Relaxed structures from a DFT study of the reaction Sc-O + HF → Sc-F + H-O of one molecule with one Sc-O bond in amorphous Sc2O3

They can include metastable forms, forms that only their symmetry keeps from distorting, and reference structures, such as a clean host or a free molecule. Many lattices were held, and may come from another functional. Learned potentials proposed many of the starting structures, and made any amorphous part.

A cell of the film after the reaction (1 F, 1 H, 63 O and 42 Sc atoms), relaxed in r2SCAN+rVV10:
107
Lattice="10.5868 -0.1743 -0.2127 -0.1764 10.6296 -0.2888 -0.2137 -0.2907 10.9899" pbc="T T T"
O 7.74 7.984 -0.141
O 2.116 1.635 0.145
O 9.984 1.944 0.113
Sc 1.252 5.881 0.166
Sc 6.79 5.953 0.199
Sc 5.419 10.456 0.192
O 2.341 4.178 0.566
O 7.633 3.997 0.682
Sc 3.945 7.629 0.672
O 10.328 4.613 0.915
O 6.943 1.235 1.128
O 4.811 3.28 1.091
Sc 2.551 -0.063 1.209
O 9.152 9.89 1.291
Sc 0.96 2.926 1.523
O 5.152 6.136 1.602
O 2.479 6.439 1.681
O 5.701 8.96 1.667
Sc 7.689 8.547 1.803
O 4.355 0.687 2.001
Sc 8.781 1.362 2.08
O 7.828 6.423 2.1
Sc 8.734 4.455 2.244
Sc 3.677 4.692 2.237
O 2.895 8.94 2.234
O 1.391 0.858 2.708
Sc 5.711 2.173 2.67
O 10.032 2.818 2.726
O 0.142 8.142 2.975
O 7.511 2.955 3.191
O 1.978 3.661 3.229
Sc 4.374 9.934 3.22
Sc -0.045 10.08 3.196
Sc 5.88 6.86 3.39
Sc 2.059 7.366 3.414
O 4.73 3.524 3.676
O 9.088 0.38 3.841
Sc 9.446 6.936 3.906
O 7.642 8.257 3.874
O 3.954 6.127 4.035
O 9.088 4.974 4.142
Sc 2.48 1.946 4.167
O 5.999 0.647 4.367
O 5.092 8.509 4.439
O 0.863 6.046 4.464
Sc 0.294 4.013 4.582
O 3.423 0.291 4.928
O 6.485 5.659 4.928
Sc 7.633 3.801 5.026
Sc 6.748 9.653 5.187
O 0.24 9.971 5.311
Sc 4.596 4.682 5.362
O 2.37 8.129 5.392
O 9.267 2.794 5.541
Sc 9.796 0.83 5.609
O 1.076 2.005 5.564
O 3.503 3.032 5.714
O 9.353 7.299 5.803
Sc 4.96 1.549 5.96
Sc 4.264 7.699 6.153
Sc 2.081 10.054 6.203
O 8.356 10.125 6.342
O 6.092 3.305 6.359
Sc 1.439 6.429 6.362
Sc 7.498 6.688 6.428
O 0.896 4.446 6.632
O 6.221 8.283 6.721
O 3.413 5.936 6.809
O 8.452 4.84 7.084
Sc 9.819 8.827 7.078
O 6.04 0.373 7.175
Sc 2.32 2.835 7.247
Sc 9.95 3.448 7.322
O 3.396 1.033 7.45
F 9.414 1.478 7.702
O 3.418 8.857 7.669
O 5.909 5.98 7.752
O 0.594 7.383 7.94
O 0.937 10.061 7.976
Sc 6.763 4.177 8.219
O 8.385 7.631 8.18
Sc 7.723 0.368 8.414
Sc 4.619 -0.128 8.57
O 0.946 2.355 8.746
Sc 9.554 6.093 8.726
O 3.115 3.825 8.76
Sc 4.067 5.585 8.87
Sc 6.501 7.808 8.965
O 9.091 9.992 9.005
O 7.516 2.371 9.166
Sc 1.883 8.458 9.203
H 0.908 3.195 9.27
O 6.176 9.793 9.298
O -0.127 4.5 9.402
O 7.94 5.189 9.651
O 5.433 4.199 9.805
Sc 0.379 0.665 9.866
O 2.554 6.618 9.997
O 4.688 1.153 10.122
O 5.152 6.88 10.149
Sc 9.009 3.469 10.389
Sc 3.274 2.688 10.461
Sc 9.361 8.633 10.501
O 3.448 9.229 10.542
O -0.259 7.061 10.571
O 0.739 9.537 10.621
Sc 6.124 2.487 10.748
